## strontium iridium nickel phosphide (SrIrNiP<sub>2</sub>) in I-4m2, same cell size and shape as CaIrNiP<sub>2</sub>
r2SCAN results
DOS near E<sub>F</sub> (about ±0.2 eV): 0.617 states/eV per atom
Drude plasma energy ħω_p averaged over directions: 3.367 eV
in-plane Drude plasma frequency: 2.970 eV
intraband plasma frequency ω<sub>p</sub> (E ∥ c): 4.047 eV
direction-averaged ρλ: 16.97 10⁻¹⁶ Ω m²
ρλ perpendicular to the c-axis: 20.14 10⁻¹⁶ Ω m²

## PbSi3CGe3 in Amm2, +2.25% biaxial strain in the (010) plane
r2SCAN results
DOS near E<sub>F</sub> (about ±0.2 eV): 0.246 states/eV per atom
ΔE vs. the undeformed cell: 5.845 meV per atom
average in-plane normal stress (+ tensile, − compressive): 2.255 GPa

## LaNiGa intermetallic in C2/m
LDA results
DOS near E<sub>F</sub> (about ±0.2 eV): 0.721 states/eV per atom

## rock salt InP in Fm-3m, -2.25% strain applied along the [111] axis
revTPSS results
DOS near E<sub>F</sub> (about ±0.2 eV): 0.515 states/eV per atom
mean carrier speed at the Fermi energy: 7.130 10⁵ m/s
ΔE vs. the undeformed cell: 2.885 meV per atom
axial stress under uniaxial loading (tensile positive): -1.737 GPa

## SrHg<sub>2</sub>In<sub>2</sub> intermetallic in I4/mmm
MS-PBEl results
DOS near E<sub>F</sub> (about ±0.2 eV): 0.364 states/eV per atom

## HfMoS<sub>3</sub>Te in P3m1
N12-SX results
DOS near E<sub>F</sub> (about ±0.2 eV): 0.329 states/eV per atom

## D022 VNi3 in I4/mmm, +3.38% shear strain between [100] and [001]
r2SCAN+rVV10 results
DOS near E<sub>F</sub> (about ±0.2 eV): 0.609 states/eV per atom
mean carrier speed at the Fermi energy: 2.930 10⁵ m/s
ΔE vs. the undeformed cell: 6.020 meV per atom
shearing stress: 5.293 GPa

## LaOsSi3 in I4mm, on the lattice of LaFeSi3
WC results
DOS near E<sub>F</sub> (about ±0.2 eV): 0.355 states/eV per atom

## vanadium tantalum phosphide (VTaP<sub>2</sub>) in P-3m1, same cell size and shape as VWP<sub>2</sub>
PBEsol results
DOS near E<sub>F</sub> (about ±0.2 eV): 0.469 states/eV per atom
Drude plasma energy ħω_p averaged over directions: 3.388 eV
in-plane Drude plasma frequency: 3.419 eV
direction-averaged ρλ: 15.78 10⁻¹⁶ Ω m²
ρλ perpendicular to the c-axis: 15.23 10⁻¹⁶ Ω m²
ρ × λ parallel to the c axis: 17.01 10⁻¹⁶ Ω m²

## calcium yttrium selenide (CaYSe<sub>2</sub>) in P4/mmm
PBEsol results
DOS near E<sub>F</sub> (about ±0.2 eV): 0.307 states/eV per atom
mean carrier speed at the Fermi energy: 7.778 10⁵ m/s
Hill shear modulus: 42.62 GPa
isotropic Young's modulus in the Voigt–Reuss–Hill (VRH) scheme: 106.2 GPa
second-order elastic constant C<sub>11</sub>: 122.9 GPa
second-order elastic constant C<sub>12</sub>: 70.72 GPa

## CaMg2Hg2 in I4/mmm
MS0 results
DOS near E<sub>F</sub> (about ±0.2 eV): 0.490 states/eV per atom

## Ni<sub>2</sub>AuAl intermetallic in P4/mmm
HSE06 results
DOS near E<sub>F</sub> (about ±0.2 eV): 0.154 states/eV per atom
mean carrier speed at the Fermi energy: 5.154 10⁵ m/s
Hill shear modulus: 89.07 GPa
isotropic Young's modulus in the Voigt–Reuss–Hill (VRH) scheme: 230.0 GPa
second-order elastic constant C<sub>11</sub>: 273.2 GPa
second-order elastic constant C<sub>12</sub>: 120.0 GPa

## ScPdGa intermetallic in Cmcm
WC results
DOS near E<sub>F</sub> (about ±0.2 eV): 0.468 states/eV per atom

## ZrTi2PdO in I4/mcm
r2SCAN results
DOS near E<sub>F</sub> (about ±0.2 eV): 0.793 states/eV per atom

## Nb<sub>2</sub>WMo intermetallic in F-43m
LDA results
DOS near E<sub>F</sub> (about ±0.2 eV): 0.591 states/eV per atom
mean carrier speed at the Fermi energy: 8.186 10⁵ m/s

## LaPdZn<sub>2</sub>Al intermetallic in Imm2
HSE12s results
DOS near E<sub>F</sub> (about ±0.2 eV): 0.624 states/eV per atom

## NbPt in Pmma, +1.6% uniaxial strain along [001]
optB86b-vdW results
DOS near E<sub>F</sub> (about ±0.2 eV): 0.875 states/eV per atom
mean carrier speed at the Fermi energy: 3.982 10⁵ m/s
ΔE vs. the undeformed cell: 3.867 meV per atom
axial stress under uniaxial loading (tensile positive): 4.931 GPa

## ScAu<sub>4</sub> intermetallic in I4/m
BEEF-vdW results
DOS near E<sub>F</sub> (about ±0.2 eV): 0.324 states/eV per atom

## HfTi3CN3 in Pm-3m, on the lattice of HfZr3CN3
LDA (VWN) results
DOS near E<sub>F</sub> (about ±0.2 eV): 0.441 states/eV per atom

## Mo<sub>2</sub>IrRh intermetallic in Cmmm
SCAN results
DOS near E<sub>F</sub> (about ±0.2 eV): 0.483 states/eV per atom
mean carrier speed at the Fermi energy: 6.745 10⁵ m/s

## indium cobalt nickel antimonide (In<sub>2</sub>CoNiSb<sub>2</sub>) in R3m, (10-10)-plane biaxial strain: +0.5%
HSE06 results
DOS near E<sub>F</sub> (about ±0.2 eV): 0.227 states/eV per atom
ΔE vs. the undeformed cell: 0.466 meV per atom
average in-plane normal stress (+ tensile, − compressive): 0.701 GPa

## Sc3Se2S in Immm
rSCAN results
DOS near E<sub>F</sub> (about ±0.2 eV): 0.512 states/eV per atom

## calcium ruthenium arsenide (CaRuAs) in P-6m2
rMS-RPBEl results
DOS near E<sub>F</sub> (about ±0.2 eV): 0.890 states/eV per atom

## TiPd<sub>7</sub> intermetallic in Fm-3m, (001)-plane biaxial strain: +1.5%
r2SCAN results
DOS near E<sub>F</sub> (about ±0.2 eV): 0.988 states/eV per atom
ΔE vs. the undeformed cell: 2.896 meV per atom
average in-plane normal stress (+ tensile, − compressive): 2.216 GPa

## Hf<sub>4</sub>Mn intermetallic in I4/m
r2SCAN+rVV10 results
DOS near E<sub>F</sub> (about ±0.2 eV): 0.841 states/eV per atom

## Ta<sub>8</sub>MnMo intermetallic in P-1, at p = 10 GPa
r2SCAN+SOC results
DOS near E<sub>F</sub> (about ±0.2 eV): 0.855 states/eV per atom

## Zr<sub>2</sub>MoCu intermetallic in P4/mmm
r2SCAN+SOC results
DOS near E<sub>F</sub> (about ±0.2 eV): 0.862 states/eV per atom
mean carrier speed at the Fermi energy: 3.747 10⁵ m/s

## copper germanide (Cu<sub>2</sub>Ge) in Fm-3m
r2SCAN results
DOS near E<sub>F</sub> (about ±0.2 eV): 0.368 states/eV per atom
mean carrier speed at the Fermi energy: 10.75 10⁵ m/s

## Au<sub>2</sub>Ni<sub>3</sub>Sn<sub>2</sub> intermetallic in R-3m
AM05 results
DOS near E<sub>F</sub> (about ±0.2 eV): 0.454 states/eV per atom

## ZrPd<sub>2</sub>Zn intermetallic in I4/mmm
HSE06 results
DOS near E<sub>F</sub> (about ±0.2 eV): 0.373 states/eV per atom
mean carrier speed at the Fermi energy: 2.449 10⁵ m/s

## HfZr<sub>2</sub> intermetallic in P-6m2
SCAN results
DOS near E<sub>F</sub> (about ±0.2 eV): 0.951 states/eV per atom
mean carrier speed at the Fermi energy: 3.346 10⁵ m/s

## MgSrAu<sub>2</sub>Zn<sub>2</sub> intermetallic in P-3m1
r2SCAN results
DOS near E<sub>F</sub> (about ±0.2 eV): 0.397 states/eV per atom
Drude plasma energy ħω_p averaged over directions: 6.017 eV
in-plane Drude plasma frequency: 6.848 eV
intraband plasma frequency ω<sub>p</sub> (E ∥ c): 3.850 eV
direction-averaged ρλ: 12.72 10⁻¹⁶ Ω m²
ρλ perpendicular to the c-axis: 10.10 10⁻¹⁶ Ω m²